RPBE gives Ac4Pd5Bi(001) (No. 71) a DFT (RPBE) adsorption energy for H* of -0.17 eV.

r²SCAN+rVV10 predicts that LaYS4 (No. 4) has a mass per unit volume of 4.59 g/cm^3, an energy relative to competing phases of 10 meV atom⁻¹ and an energy of cohesion of 5.58 eV/atom.